DFT results

intermetallic FrRb2Ag3Bi2 [R-3m, No. 166] | r2SCAN meta-GGA | static dielectric constant ε0: 12.6
Sn2Ge3Si3 [R3m, No. 160] | r2SCAN meta-GGA | lowest zone-center optical phonon frequency (negative if imaginary): 45.48 cm⁻¹
K2Ba2AsP [P-4m2] | r²SCAN+D3(BJ) | cell volume per atom: 37.7 Å3/atom
In7NP6 [R3m, No. 160] | SevenNet-l3i5 (machine-learned potential) | heat of formation: -0.11 eV per atom
tungsten ruthenium nitride WRu3N4 [P3m1, No. 156], in the WMo3N4 lattice | r2SCAN meta-GGA | electronic density of states near the Fermi level (within about 0.2 eV): 0.596 states/eV per atom
BeZnGe2N4 [I-4], at 1.5 GPa | PET-OMat-S (machine-learned potential) | cell volume per atom: 10.4 Å3/atom
cesium rubidium arsenide CsRb2As [Fm-3m, No. 225] | WC | calculated E_gap: 0.49 eV
lead tungsten oxide Pb2WO5 [C2/c, No. 15] | DFT (PBEsol) (remark: doubtful) | hole effective mass (harmonic mean over directions): 0.733 m0
Cs2Sb2SeTe3 [P1, No. 1] | MS0 (remark: doubtful) | hole effective mass (harmonic mean over directions): 1.978 m0
ZrSi4C5 [I-4, No. 82] | DFT (PBEsol) (remark: without LO-TO splitting) | highest-frequency Γ mode without LO–TO splitting: 798 cm⁻¹
In3N2As [I-4m2, No. 119] | DFT (PBEsol) (remark: doubtful) | Drude plasma energy ħω_p along the c axis: 1.210 eV
cesium sodium cadmium fluoride Cs2NaCdF6 [Fm-3m, No. 225], +3.6% isotropic strain within the (001) plane | AM05 | electronic density of states near the Fermi level (within about 0.2 eV): 0.956 states/eV per atom | E_strained − E_unstrained: 9.289 meV/atom | average in-plane normal stress (+ tensile, − compressive): 2.136 GPa
barium cobalt fluoride BaCoF6 [R-3m, No. 166] | HSE06 hybrid DFT | heat of formation: -2.69 eV per atom
Ga4SiGe3P4 [Cm, No. 8] | HSE06 hybrid DFT | calculated minimum direct band gap: 1.601 eV | hole effective mass (harmonic mean over directions): 0.201 m0
calcium lead hafnium oxide CaPbHf2O6 [Imm2, No. 44] | HSE06 hybrid DFT | D_calc: 8.675 g/cm³ | average nearest-neighbour interatomic distance: 2.153 Å | lattice parameter a: 5.787 Å | b lattice parameter: 8.062 Å | unit cell dimension c: 5.746 Å | avg. NN distance at the Ca site (12 neighbors): 2.887 Å
ScIrGa2 [Cmcm], at 6 GPa | r2SCAN meta-GGA | electronic density of states near the Fermi level (within about 0.2 eV): 0.537 states/eV per atom
strontium gold germanide Sr2Au3Ge [R-3m, No. 166] | HSEsol | C33: 104.5 GPa | C44: 22.42 GPa | νH: 0.345 | longitudinal wave speed cL in a polycrystal: 3.213 km/s | speed of sound (shear waves, polycrystal): 1.565 km/s | Debye temperature derived from elastic moduli: 186.7 K
magnesium zinc oxide MgZnO2 [C2/m, No. 12] | r2SCAN meta-GGA | lattice parameter a: 9.946 Å | b lattice parameter: 2.999 Å | unit cell dimension c: 5.183 Å | D_calc: 5.311 g/cm³ | average nearest-neighbour interatomic distance: 2.107 Å | ∠(a, c) of the conventional cell: 100.1 degrees
Y3ScP4 [Pm-3m] | r2SCAN meta-GGA | cell volume per atom: 22.0 Å3/atom
Al3AsSb2 [I-4m2, No. 119], -3% [001] uniaxial strain | WC | calculated E_gap: 0.83 eV
tantalum niobium molybdenum carbide TaNbMo2C2 [P3m1, No. 156] | MACE-MPA-0 (machine-learned potential) (remark: without LO-TO splitting) | highest-frequency Γ mode without LO–TO splitting: 499 cm⁻¹
ReMoS3Te [P3m1, No. 156] | optB88-vdW | lowest zone-center optical phonon frequency (negative if imaginary): 25.54 cm⁻¹
strontium oxide SrO [P6_3/mmc, No. 194], hexagonal wurtzite as starting point | r2SCAN meta-GGA | heat of formation: -2.89 eV per atom; vs experiment: SrO (Fm-3m): formation enthalpy -589.1 kJ/mol (298 K)
intermetallic Rh5Ni [P4/mmm, No. 123] | HSE06 hybrid DFT | K0: 278 GPa